Simulation summary

With r2SCAN+rVV10, we obtain for PdCrSe3 in P21/m an E_f of -0.56 eV/atom.

Calculations on tetragonal FeAuTe2 in I-42d with HSE06 hybrid DFT yield a calculated smallest direct gap of 0.93 eV and a calculated Eg^SOC of 0.76 eV.

Calculations on orthorhombic ScV2Ge in Cmcm with PET-OMat, harmonic, on a structure that the potential relaxed and DFT didn't yield a lowest Γ-point optical phonon frequency from a machine-learned potential (negative if imaginary) of 74 cm-1, a MLIP highest zone-center phonon frequency without the non-analytical correction of 290 cm-1, a lowest phonon frequency at cell-doubling wavevectors from a machine-learning potential (negative if imaginary) of 43 cm-1, a frequency of the most unstable phonon mode with a machine-learned interatomic potential (negative, or 0 if all modes are stable) of 0 cm-1, a maximum phonon frequency (machine-learning potential) of 295 cm-1 and an average phonon frequency from a machine-learning interatomic potential of 193 cm-1.

With r2SCAN+U, we obtain for tetragonal FeScTaO5 in P4/nmm a magnetic moment per atom of 0.00 Bohr magnetons per atom.

Calculations on monoclinic GeS3 in C2 with r2SCAN+rVV10 yield an E_f of -0.29 eV/atom.

With r2SCAN meta-GGA, we obtain for tetragonal Mo3B in P-4m2 an average volume per atom of 13.0 Å³ per atom.

With vdW-DF3-opt2, we obtain for orthorhombic RhSbS3 in Pnma an E_f of -0.47 eV/atom.

With r2SCAN meta-GGA, we obtain for monoclinic Cu2MgCdO4 in C2/m a volumetric mass density of 6.28 g/cm3, an E_compound − E_competing phases of 79 meV atom⁻¹ and a cohesive energy of the solid of 4.11 eV/atom.